Computed values

AlSb(001) contacted by RuAl
functional: r2SCAN with HSE06 band edges
remark: this method failed a lab check: a barrier's change between two contacts on one III–V crystal; this method failed a lab check: a barrier's change between two nitrides or other such compounds on Si or Ge
n-type Schottky barrier height: 1.10 eV
p-type Schottky barrier height: 0.48 eV

Mg-terminated KMgF3(001) (cubic perovskite type)–Pt(111) interface
functional: r2SCAN+rVV10 with HSE06 band edges
n-type Schottky barrier height: 5.66 eV

TiN(111)/GaN(10-10)
functional: r2SCAN meta-GGA
remark: an idealized interface; this method failed its lab check on Si and Ge
n-type Schottky barrier ΦBn: 0.66 eV
hole Schottky barrier height: 1.69 eV

Mo2C(010) on a Na3OCl(100) substrate
functional: r2SCAN+rVV10 with HSE06 band edges
remark: this method failed a lab check: a barrier's change between two metals on one substrate
n-type Schottky barrier height: 0.25 eV
p-type Schottky barrier height: 3.41 eV

PdCoO2(01-12) on an InGaAs2(100) [zincblende (110)] substrate
functional: r2SCAN+rVV10 with HSE06 band edges
remark: this method failed a lab check: a barrier's change between two metals on one substrate
n-type Schottky barrier height: 0.31 eV
p-type Schottky barrier height: 0.25 eV

TiN(100) on a HgCdTe2(001) [zincblende (100)] substrate
functional: r2SCAN+rVV10 with HSE06 band edges
remark: this method failed a lab check: a barrier's change between two metals on one substrate
n-type Schottky barrier height: -0.44 eV
p-type Schottky barrier height: 0.87 eV

Al on InP(110)
functional: r2SCAN with HSE06 band edges
remark: this method failed a lab check: a barrier's change between two contacts on one III–V crystal; this method failed a lab check: a barrier's change between two nitrides or other such compounds on Si or Ge
n-type Schottky barrier height: 0.26 eV
p-type Schottky barrier height: 1.08 eV
experimental value: Al on InP: Schottky barrier for electrons 0.52 eV (300 K, n-type), Schottky barrier for holes 1.12 eV ((100) face, 300 K, p-type, chemically etched surface, C-V)

Hf2Ga on AlN(0001)
functional: r2SCAN with HSE06 band edges
remark: this method failed its lab check
n-type Schottky barrier height: 2.27 eV
p-type Schottky barrier height: 3.34 eV

TiC(100) on a SiSe2(010) substrate
functional: r2SCAN+rVV10 with HSE06 band edges
remark: this method failed a lab check: a barrier's change between two metals on one substrate
n-type Schottky barrier height: 0.44 eV
p-type Schottky barrier height: 2.22 eV

Pb(001) on Nb2O5(110) (B-type pentoxide structure)
functional: r2SCAN+rVV10 with HSE06 band edges
n-type Schottky barrier height: 1.03 eV

CdTe(001) contacted by W2B
functional: r2SCAN with HSE06 band edges
remark: this method failed its lab check
n-type Schottky barrier height: 0.25 eV
p-type Schottky barrier height: 0.99 eV

GaN(0001) contacted by Zr2Ni
functional: r2SCAN with HSE06 band edges
remark: this method failed its lab check
n-type Schottky barrier height: 0.36 eV
p-type Schottky barrier height: 2.79 eV